Simulation summary

r²SCAN gives Zr substituting for V in Ca3V2O8 (space group C2/m) (1 in 8) a net magnetic moment of the simulation cell (spin only) of 1 μB and a largest single-site spin moment (m_max) of 0.676 μB.

PBEsol gives Mn2Fe7Co (space group P1) a volumetric mass density of 8.615 g/cm3, a ⟨dNN⟩ of 2.395 Å, a lattice parameter a of 4.617 Å, a unit-cell edge length b of 4.618 Å, a cell length c of 6.087 Å and an average nearest-neighbor distance around Fe (CN = 8) of 2.411 Å.

r2SCAN+rVV10 predicts that a neutral S interstitial in Tl2PbHfS4 (space group C2/c) (32-atom cell) has a calculated largest spacing between adjacent energy levels near the Fermi level of 1.312 eV and a calculated gap between the highest occupied and lowest unoccupied levels of 1.312 eV.

SevenNet-0 (machine-learned potential) predicts that N2NbY (space group Pnma) has a compression modulus of 173 GPa.

PBEsol predicts that a neutral barium self-interstitial (Ba(i)) in Au2BaGeSn (space group P4/nmm) (30-atom cell, from the pure elements) has an E_f of 2.18 eV.

PET-OMat-S (machine-learned potential) predicts that IrPtCo6Ni2 (space group Pm) has a GH of 105.0 GPa, a modulus of elasticity (Hill average) of 270.1 GPa, a largest normal-mode wavenumber at the simulation cell's Brillouin-zone center of 265.6 1/cm, a mixing enthalpy with respect to R3m IrCo3Ni and R3m PtCo3Ni of 8.235 meV atom⁻¹, a Voigt-Reuss-Hill Poisson ratio ν_VRH of 0.286 and a longitudinal acoustic velocity (polycrystalline average) of 5.430 km s⁻¹.

PBEsol gives silicon on the nitrogen site (SiN) in NNbO2Sr (space group P4mm) (1 in 8) a ΔE_sub of 5.18 eV.

SevenNet-l3i5 (machine-learned potential) predicts that a neutral Ga-on-As antisite (site 2 of 2) in Ga5As4Sb (space group I-4m2) (30-atom cell, from the pure elements) has an E_f of 1.14 eV.